## Ti4ZnGeC2 in P-6m2
r²SCAN results
Vzz at the Zn nucleus: -10.5 ×10²¹ V/m²
(Vxx − Vyy)/Vzz at the Zn site: 0.00
Zn NQCC (absolute value): 31.0 MHz
highest-frequency Zn NQR line: 9.29 MHz
Vzz at the Ge nucleus: -22.1 ×10²¹ V/m²
(Vxx − Vyy)/Vzz at the Ge site: 0.00

## YMg3Ga2 in Immm
r²SCAN results
free-carrier plasma frequency: 2.48 eV
rms Fermi velocity ⟨v_F²⟩^(1/2): 3.68 ×10⁵ m/s
ρ·λ: 34.4 ×10⁻¹⁶ Ω m²
minimum plasma frequency: 2.38 eV
maximum plasma frequency: 2.55 eV
product of resistivity and electron mean free path along the most favourable axis: 32.3 ×10⁻¹⁶ Ω m²

## intermetallic TaPt9Zn2 in P4/mmm
r²SCAN results
shortest Pt–Zn bond length: 2.71 angstrom
minimum Pt–Pt interatomic distance: 2.76 angstrom
shortest Ta–Pt bond length: 2.76 angstrom

## tin tungsten oxide (SnW2O8) in P2/c
r²SCAN results
shortest W–O bond length: 1.77 angstrom
shortest Sn–O bond length: 2.03 angstrom

## iridium zinc gallium boride (Ir5Zn2GaB2) in P4/mbm
r²SCAN results
real dielectric function ε1(633 nm): 1.0
imaginary part of the relative permittivity at 633 nm: 15

## Sr2InTaO6 in P21/c
r²SCAN results
dE_g/dP: 44.1 meV/GPa
calculated derivative of the band gap with respect to ln V: -7.12 eV
bulk modulus: 162 GPa

## KNaLaNbO5 in P4/nmm
r2SCAN shifted to the HSE06 gap results
static index of refraction (electronic only): 1.87
optical dielectric constant: 3.51
refractive index at a wavelength of 589 nm: 1.91
double refraction at long wavelengths: 0.011
Δn at 589 nm: 0.015
constringence: 37

## Ir2TiAl in I4/mmm
r²SCAN results
imaginary dielectric function ε2 (interband only) at 3 eV: 27
imaginary dielectric function ε2 (interband only) at 5 eV: 12

## intermetallic Ba3Pd2Al9 in Immm
r²SCAN results
PDOS(EF) of barium 5d orbitals per eV per atom of Ba: 0.58
PDOS(EF) of palladium 4d orbitals per eV per atom of Pd: 0.19
PDOS(EF) of aluminum 3p orbitals per eV per atom of Al: 0.32

## PbUO2(SeO3)2 in Pmc21
HSE06 results
calculated minimum direct band gap: 3.55 eV
calculated band gap with SOC: 3.31 eV
calculated min. direct gap (incl. SOC): 3.33 eV

## intermetallic BaCu3Al2 in Cmcm
r²SCAN results
L* (CIELAB colour): 78
a* (CIELAB colour): 0.00
color parameter b*: 4
colour coordinate C* (CIELAB): 4

## TmCrTeO6 in P-31c
r2SCAN+U results
in-plane electron effective mass m*ab: 0.79 mₑ
me* along c: 1.0 mₑ